Simulation summary

compound & symmetry & method & result \\
\hline
orthorhombic Pd2In2Sn & Pmmn & DFT (r2SCAN) & ε″ (interband, 0.5 eV) 49; ε″ (interband, 0.75 eV) 38; ε″ (interband, 1 eV) 30; ε″ (interband, 1.25 eV) 30; ε″ (interband, 1.5 eV) 28; ε″ (interband, 2 eV) 19 \\
Sr3Ga4Al2 & P-6m2 & DFT (r2SCAN) & ε″ (interband, 3 eV) 15; ε″ (interband, 5 eV) 5.9 \\